Simulation summary

WGeSi (space group Amm2, orthorhombic) (+2% uniaxial strain along [010], other dimensions held) was studied in SevenNet-l3i5 (machine-learned potential), where its E_strained − E_unstrained equals 6.413 meV/atom and its axial stress under uniaxial loading (tensile positive) equals 6.861 GPa. Within PET-OMat-S (machine-learned potential), CuPt-ordered In0.5Ga0.5Sb (-1.2% biaxial strain in the (0001) plane) is found to have an E_strained − E_unstrained of 2.666 meV/atom and an average in-plane stress (tensile positive) of -1.067 GPa. monoclinic In2Ge2O7 (+1.6% uniaxial strain along [100], other dimensions held) was studied in PET-OMat-S (machine-learned potential), where its E_strained − E_unstrained equals 2.100 meV/atom and its axial stress under uniaxial loading (tensile positive) equals 3.070 GPa. ordered AlP0.5As0.5 (space group R3m, rhombohedral) (+1% biaxial strain in the (0001) plane, other dimensions held) was studied in r²SCAN+D3(BJ), where its E_strained − E_unstrained equals 2.751 meV/atom and its average in-plane stress (tensile positive) equals 2.040 GPa. Within PW91, Ba2ZrTiO6 (space group Fm-3m, cubic) (+1% uniaxial strain along [001]) (remark: doubtful: it includes the strain energy of another functional's geometry) is found to have an E_strained − E_unstrained of -1.385 meV/atom. Within GFN1-xTB (tight binding), Ga2AlAs3 (space group Imm2, orthorhombic) (+1.6% biaxial strain in the (001) plane) is found to have an E_strained − E_unstrained of 2.892 meV/atom and an average in-plane stress (tensile positive) of 1.185 GPa. Within MACE-MPA-0 (machine-learned potential), Co2NiSi6 (space group P-3m1, trigonal) (-1.2% uniaxial strain along [0001]) is found to have an E_strained − E_unstrained of 1.545 meV/atom and an axial stress under uniaxial loading (tensile positive) of -3.239 GPa. Hf2Ti2AlN3 (space group P-3m1, trigonal) (+0.75% biaxial strain in the (0001) plane) was studied in PET-MAD-S 1.6 (machine-learned potential), where its E_strained − E_unstrained equals 1.604 meV/atom and its average in-plane stress (tensile positive) equals 2.699 GPa. wurtzite InN (+2.25% shear strain between [11-20] and [0001]) was studied in GFN1-xTB (tight binding), where its E_strained − E_unstrained equals 0.631 meV/atom and its shear stress τ equals 0.518 GPa. Within GGA-PBEsol, Sc2O3 (space group R3m, rhombohedral) (+0.5% uniaxial strain along [1-100]) is found to have an E_strained − E_unstrained of 0.119 meV/atom and an axial stress under uniaxial loading (tensile positive) of 0.683 GPa. Ni3Cu3Sn2 (space group Amm2, orthorhombic) (-4.5% biaxial strain in the (001) plane, other dimensions held) was studied in PET-OMat-S (machine-learned potential), where its E_strained − E_unstrained equals 60.32 meV/atom and its average in-plane stress (tensile positive) equals -17.91 GPa. Within PET-OMat-S (machine-learned potential), ordered W0.5Mo0.5N (space group P3m1, trigonal) (+1% biaxial strain in the (0001) plane) is found to have an E_strained − E_unstrained of 4.606 meV/atom and an average in-plane stress (tensile positive) of 7.119 GPa. WPt6Al6 (space group Cm) (-2% biaxial strain in the (001) plane) was studied in PET-OMat-S (machine-learned potential), where its E_strained − E_unstrained equals 8.160 meV/atom and its average in-plane stress (tensile positive) equals -3.479 GPa. ZrTi3O8 (space group Cm) (+2.4% biaxial strain in the (100) plane, other dimensions held) was studied in PET-OMat-S (machine-learned potential), where its E_strained − E_unstrained equals 15.93 meV/atom and its average in-plane stress (tensile positive) equals 7.650 GPa. A sheet of BiSbTe3 (+0.75% biaxial strain in its plane) was studied in GGA-PBEsol, where its E_strained − E_unstrained equals 0.808 meV/atom and its average in-plane stress (tensile positive) equals 0.543 N/m. Within PBE+D3, cubic CsCdCl3 (+1% biaxial strain in the (001) plane) is found to have an E_strained − E_unstrained of 1.273 meV/atom and an average in-plane stress (tensile positive) of 0.652 GPa. In4Ga2P3As3 (space group Cm) (-3% biaxial strain in the (001) plane) was studied in PET-OMat-S+D3(BJ) (machine-learned potential), where its E_strained − E_unstrained equals 18.02 meV/atom and its average in-plane stress (tensile positive) equals -3.890 GPa. BaSrTi2O6 (space group P4mm, tetragonal) (-1.6% biaxial strain in the (001) plane) was studied in PET-MAD-S 1.6+D3(BJ) (machine-learned potential), where its E_strained − E_unstrained equals 6.871 meV/atom and its average in-plane stress (tensile positive) equals -5.684 GPa. Within Stillinger-Weber (force field), Cd2ZnS2Se (space group Imm2, orthorhombic) (-2.4% uniaxial strain along [010]) is found to have an E_strained − E_unstrained of 3.984 meV/atom and an axial stress under uniaxial loading (tensile positive) of -2.157 GPa. Within GFN1-xTB (tight binding), V4CN3 (space group Pm-3m, cubic) (-3.6% uniaxial strain along [001], other dimensions held) is found to have an E_strained − E_unstrained of 9.645 meV/atom and an axial stress under uniaxial loading (tensile positive) of -13.42 GPa. beta-ZnP2O6 (+2% biaxial strain in the (001) plane, other dimensions held) was studied in GGA-PBEsol, where its E_strained − E_unstrained equals 2.485 meV/atom and its average in-plane stress (tensile positive) equals 1.925 GPa. A sheet of WReO6 (+2.4% biaxial strain in its plane) was studied in r²SCAN, where its E_strained − E_unstrained equals 21.01 meV/atom and its average in-plane stress (tensile positive) equals 7.707 N/m. Within GFN1-xTB (tight binding), Ti2NbVN4 (space group Pmmm) (-3% biaxial strain in the (001) plane, other dimensions held) is found to have an E_strained − E_unstrained of 29.77 meV/atom and an average in-plane stress (tensile positive) of -21.36 GPa. FeNiP (space group Pm, monoclinic) (+2% biaxial strain in the (010) plane, other dimensions held) was studied in PET-OMat-S (machine-learned potential), where its E_strained − E_unstrained equals 12.15 meV/atom and its average in-plane stress (tensile positive) equals 8.410 GPa.